DFT results

[r²SCAN] cubic ZrCoBi in F4̄3m: Zr 4d PDOS per atom integrated over occupied states = 3.1, VBM-referenced center of mass of the occupied Zr 4d partial DOS = -1.76 eV, Co 3d PDOS per atom integrated over occupied states = 8.1, VBM-referenced center of mass of the occupied Co 3d partial DOS = -1.03 eV, Bi 6s PDOS per atom integrated over occupied states = 1.6, VBM-referenced center of mass of the occupied Bi 6s partial DOS = -11.29 eV